DFT results

[hybrid DFT (HSE06)] W7Ca8TeO32 (space group P-4, #81): calculated SOC-corrected band gap = 5.10 eV
[HSEsol] Cu6Cd6Al5GeS18 (space group Pm): calculated SOC-corrected band gap = 0.71 eV, crystallographic density Dx = 4.19 g/cm3, formation energy ΔEcp relative to the most competing phases = 51 meV/atom
[hybrid DFT (HSE06)] K19BaOC8N16F3 (space group Cm, #8): calculated SOC-corrected band gap = 4.45 eV
[hybrid DFT (HSE06)] Na2Th8C5N18 (space group R-3m, #166): calculated SOC-corrected band gap = 2.80 eV